CGe₄Si₅ (Imm2), (100)-oriented surface, t_film = 3.7 Å | PBEsol0 | computed E_g^dir 2.092 eV